First-principles data

crystal & symmetry & case & theory & result \\
\hline
MgZn3S4 & I-42m & - & r²SCAN & ρ$_{calc}$ 3.56 g/cm3; decomposition energy ΔE$_{d}$ (compound minus competing phases) 17 meV/atom; E$_{coh}$ per atom 3.38 eV per atom \\
Sc3PtGe3 & C2/m & (20-1) surface & r²SCAN & workfunction 3.26 eV \\